formula, space group, method, remark, energy relative to the Cm structure [meV/atom]
wurtzite Si0.5Ge0.5, P63mc, LAK, doubtful: it includes the strain energy of another functional's geometry, 31.43
SiC, P-6m2, PET-OMat-S (machine-learned potential), -, 1048
MgZnO2, R-3m, SevenNet-0 (machine-learned potential), -, 33.04